Calculated properties

We ran r2SCAN+rVV10//rev-vdW-DF2 on Ru(chd)(CO)2 adsorbed on Ru(10-15) (chd: 1,3-cyclohexadiene) (remark: the same calculation in rev-vdW-DF2 missed its lab check; some starts fell apart, so it may be short-lived) and found that its E_form using solid Ru and CH4, H2O and H2 gases as references is 6.35 eV.

We ran HISS on the chlorine-on-oxygen substitutional defect in amorphous indium-gallium-zinc oxide (In:Ga:Zn molar ratio of 2:1:1) (mean over sites, EF = E_CBM, vs. ½Cl2 and ½O2) (remark: a learned potential made the glass; not checked against measurements; some of its traps are shallow in r2SCAN, and may ionise in a larger cell) and found that its E_f (q = -1) is 2.81 eV.

When AlH3Cl_ads on cobalt (0001) is calculated with optB88-vdW//rev-vdW-DF2 (remark: the same calculation in rev-vdW-DF2 missed its lab check), the formation energy relative to Al(s), HCl(g) and H2(g) is -3.35 eV.

We ran rev-vdW-DF2 on TiCp(NH)Cl2 adsorbed on N/Ti-terminated TiN(100) (remark: this method missed its lab check; some starts fell apart, so it may be short-lived) and found that its energy of formation from Ti(s), CH4(g), HCl(g), NH3(g) and H2(g) is -0.04 eV.

When chlorine interstitial (Cl_i) in amorphous In-Zn oxide with In:Zn = 5:1 (where the charge -1 state is a chloride ion with Cl bound to one In at 2.55 Å and another at 2.89 Å, Fermi energy at the conduction band edge, relative to half a Cl2 molecule) is calculated with HSE (remark: a learned potential made the glass; not checked against measurements; one site in one model), the E_f (q = -1) is -0.57 eV.

When Al self-adatom on fcc Al(110) (unreconstructed) is calculated with GGA-PBEsol (remark: not checked against measurements; this ideal face wouldn't be stable in equilibrium), the energy of formation relative to the bulk is 0.07 eV.

When W(CH3)5_ads on tungsten (110) is calculated with optB88-vdW//rev-vdW-DF2 (remark: the same calculation in rev-vdW-DF2 missed its lab check; some starts fell apart, so it may be short-lived), the formation energy relative to W(s), CH4(g) and H2(g) is 2.51 eV.

When the CHCHCHCHCH adsorbate on the Ni/Si-terminated NiSi(111) facet is calculated with rev-vdW-DF2 (remark: this method missed its lab check), the formation energy relative to CH4(g) and H2(g) is 4.73 eV.

When NH2 on the Si-terminated IrSi(011) surface (axes b < a < c) is calculated with r2SCAN+rVV10//rev-vdW-DF2 (remark: the same calculation in rev-vdW-DF2 missed its lab check), the formation energy relative to NH3(g) and H2(g) is -1.07 eV.

We ran optB88-vdW//rev-vdW-DF2 on CHC(CH)N_ads on molybdenum (111) (remark: the same calculation in rev-vdW-DF2 missed its lab check) and found that its formation energy referenced to gas-phase CH4, NH3 and H2 is 2.31 eV.

When interstitial H near the a-HfO2/a-In2O3 interface (6.8 Å inside a-In2O3 from interface 2, coordinated by 1 O (q = +1) or 2 In (q = -1), EF = EV of a-In2O3, H2 molecule reference) is calculated with r²SCAN (remark: one site in one model; not checked against measurements), the E_f (q = +1) is -2.66 eV.

We ran r²SCAN on an interstitial H atom close to the interface of a-Al2O3 with bixbyite-type In2O3(001) (7.3 Å into the bixbyite In2O3 from interface 1, bonded to 1 O at charge +1, bonded to 2 In at charge -1, Fermi level at the VBM of bixbyite In2O3, against H2 molecules) (remark: one site in one model; not checked against measurements) and found that its E_f (q = 0) is 2.45 eV and its E_f (q = -1) is 4.07 eV.

We ran RPBE//rev-vdW-DF2 on CH2CHCHCH adsorbed on Si-terminated hexagonal MoSi2(10-11) (remark: the same calculation in rev-vdW-DF2 missed its lab check) and found that its formation energy relative to CH4(g) and H2(g) is 4.95 eV.

We ran DD-PBE0 on substitutional N at the O site in amorphous Ga2O3 (in place of an O atom that had three Ga neighbors at 1.82, 1.91 and 1.95 Å, Fermi level at the bottom of the conduction band, with 1/2 N2 and 1/2 O2 as references) (remark: a learned potential made the glass; not checked against measurements, and a related check on crystals missed; a single hole may be bound too weakly; one site in one model) and found that its E_f (q = 0) is 4.97 eV.

When Cl interstitial in amorphous In-Ga-Zn-O (In:Ga:Zn = 2:3:1) (where the charge -1 state is a chloride ion with Cl bound to one In at 2.47 Å and another at 2.67 Å, Fermi energy at the conduction band edge, relative to half a Cl2 molecule) is calculated with HISS (remark: a learned potential made the glass; not checked against measurements; one site in one model), the E_f (q = -1) is -0.85 eV.

When the fluorine-on-oxygen substitutional defect in amorphous indium-gallium-zinc oxide (In:Ga:Zn molar ratio of 1:2:1) (O site originally coordinated by two Ga (1.82, 1.90 Å) and one In (2.20 Å), Fermi level at the CBM, referenced to ½F2 and ½O2) is calculated with r²SCAN (remark: a learned potential made the glass; not checked against measurements; one site in one model; the ion has left its site, so it's more like an interstitial near a neutral vacancy), the E_f (q = -1) is 0.79 eV.

We ran HSE06 (relaxed in HSE06) on interstitial O in amorphous In-Ga-Zn oxide (In:Ga:Zn = 1:1:4) (at a site where it rests at charge 0 as a peroxide ion, with O bonded to Zn at 1.94 Å, Zn at 1.94 Å, In at 2.54 Å, and O bonded to In at 2.12 Å, Zn at 2.21 Å, Fermi level at the conduction band minimum, against ½O2) (remark: a learned potential made the glass; not checked against measurements, and a related check on crystals missed; one site in one model) and found that its E_f (q = 0) is 0.81 eV and its E_f (q = -2) is -1.18 eV.

When the nitrogen-on-oxygen substitutional defect in InGaZnO4 (amorphous, low density, 5.53 g/cm³) (n-type limit (EF at the CBM), chemical potentials set by ½N2 and ½O2, original first shell of the O site: Ga at 1.87 Å, In at 2.11, 2.24 and 2.42 Å) is calculated with HSE (remark: a learned potential made the glass; not checked against measurements, and a related check on crystals missed; a single hole may be bound too weakly; one site in one model), the E_f (q = 0) is 4.89 eV.

We ran DD-PBE0 on the N_O defect in a-In-Ga-O (In/Ga = 2/1) (O site, d(O–Ga) = 1.87, 1.89 Å and d(O–In) = 2.41, 2.47 Å in the defect-free cell, EF = E_CBM, chemical potentials from ½N2 and ½O2) (remark: a learned potential made the glass; not checked against measurements, and a related check on crystals missed; a single hole may be bound too weakly; one site in one model; a lower form of another sort isn't counted) and found that its E_f (q = 0) is 4.72 eV.

When O interstitial in amorphous In-Ga-Zn-O (In:Ga:Zn = 2:1:2) (mean over sites, EF = E_CBM, vs. ½O2) is calculated with r²SCAN (remark: a learned potential made the glass; not checked against measurements, and a related check on crystals missed), the E_f (q = 0) is 0.73 eV and the E_f (q = -2) is -0.43 eV.

We ran r2SCAN+rVV10//rev-vdW-DF2 on AlCp adsorbed on Al-terminated θ-CuAl2(001) (remark: the same calculation in rev-vdW-DF2 missed its lab check) and found that its formation energy (against AlCp(g)) is -1.55 eV and its formation energy relative to Al(s), CH4(g) and H2(g) is 6.19 eV.

When self-trapped holes (a peroxide at charge +2) in amorphous In-Ga-Zn oxide (In:Ga:Zn = 1:1:2) (on atoms within a few Å of an O site at the top of the valence band, originally bonded to Ga at 1.84 Å, Zn at 1.91 Å, Zn at 1.97 Å, Fermi level at the conduction band minimum, against the perfect film) is calculated with HSE (remark: a learned potential made the glass; not checked against measurements, and a related check on crystals missed; a single hole may be bound too weakly; one site in one model), the E_f (q = +1) is 2.09 eV.

We ran HSE06 (relaxed in HSE06) on the N_O defect in a-In-Zn-O (In/Zn = 1/5) (O site, host d(O–Zn) = 1.95, 1.96, 1.96, 2.01 Å, EF = E_CBM, μ = ½E(N2) and ½E(O2)) (remark: a learned potential made the glass; not checked against measurements, and a related check on crystals missed; one site in one model) and found that its E_f (q = +1) is 5.24 eV, its E_f (q = 0) is 4.81 eV and its E_f (q = -1) is 3.99 eV.

When Ir(cyclo[CH2CH2CHCHCH2CHCHCH])(EtCp) adsorbed on Al/Ir-terminated IrAl(110) is calculated with rev-vdW-DF2 (remark: this method missed its lab check), the formation energy relative to Ir(s), CH4(g) and H2(g) is 13.54 eV.